| compound | case | functional | surface energy [J/m2] |
|---|---|---|---|
| (100)-oriented tetragonal strontium magnesium tungstate surface | 8.3 Å slab | PET-OMAD-S+D3(BJ) (machine-learned potential) | 1.79 |